{"compound": "tetragonal MgCN2 (magnesium carbodiimide)", "space_group": "I-42d, tetragonal", "system": "(110) slab, 12.6 Å thin film", "method": "r2SCAN meta-GGA", "remark": "doubtful: the cells may differ in a second way, such as a distortion that only some of them made, so their differences needn't come from the stated change", "surface energy [J m-2]": 0.38}
{"compound": "pyrite-type GeN2", "system": "(001) slab, 7.0 Å thin film", "method": "DFT-LDA", "remark": "doubtful: it includes the strain energy of another functional's geometry", "surface energy [J m-2]": 2.09}
{"compound": "CaScCu2Ga2", "space_group": "P-3m1", "system": "(11-20) surface, 8.6 Å film", "method": "DFT (PBEsol)", "surface energy [J m-2]": 1.53}
{"compound": "cubic TiNb3", "space_group": "Fm-3m, cubic", "system": "(110) slab, 13.8 Å thin film", "method": "r2SCAN+SOC", "surface energy [J m-2]": 2.09}
{"compound": "hexagonal Ti6GeSi2", "space_group": "P-62m, hexagonal", "system": "(10-10) slab, 17.8 Å thin film", "method": "r2SCAN meta-GGA", "surface energy [J m-2]": 2.48}
{"compound": "orthorhombic ZrCoGe", "space_group": "Pnma, orthorhombic", "system": "(010) slab, 3.9 Å thin film", "method": "optPBE-vdW", "remark": "doubtful: it includes the strain energy of another functional's geometry", "surface energy [J m-2]": 1.99}
{"compound": "rhombohedral ordered Hf0.5Zr0.5As0.5P0.5", "space_group": "R3m, rhombohedral", "system": "(11-20) slab, 7.3 Å thin film", "method": "HSE06 hybrid DFT", "remark": "doubtful: it includes the strain energy of another functional's geometry", "surface energy [J m-2]": 1.84}
{"compound": "tetragonal InAu2Sb", "space_group": "P4/mmm, tetragonal", "system": "(110) slab, 5.6 Å thin film", "method": "r2SCAN+SOC", "remark": "doubtful: it includes the strain energy of another functional's geometry", "surface energy [J m-2]": 0.49}